First-principles data

## As2Ge2S2Zn (P-3m1, #164)
a calculation of masses (PBEsol's bands fitted to HSE06's, without spin-orbit coupling) results
assured DOS mass md* for electrons from HSE06: 1.22 m₀
limited electron m*_DOS (HSE06): 1.22 m₀